{"formula": "RuAl(110) (clean surface)", "case": "Cl atom (bonded to Al and 2 Ru of the surface) of reacted TaCl5 (split into Cl4Ta (on Al and Ru) and Cl (on Al and Ru)), coverage 1.00 per nm²", "xc": "r2SCAN+rVV10", "remark": "other products may be lower", "length of the Cl-Al bond to the substrate [Å]": 2.42, "min. Cl-Ru bond length (to surface) [Å]": 2.46, "largest Cl(adsorbate)–Ru(surface) bond distance [Å]": 2.48, "vertical distance above the highest heavy atom of the adsorbate-free surface [Å]": 1.9}
{"formula": "clean (0001)-oriented α-Al2O3 surface", "case": "Cl atom (bonded to Al of the surface) of reacted NbCl5 (split into Cl4Nb (on Al and O) and Cl (on Al)), coverage 0.73 per nm²", "xc": "r2SCAN+rVV10", "remark": "other products may be lower", "length of the Cl-Al bond to the substrate [Å]": 2.14, "vertical distance above the highest heavy atom of the adsorbate-free surface [Å]": 2.6}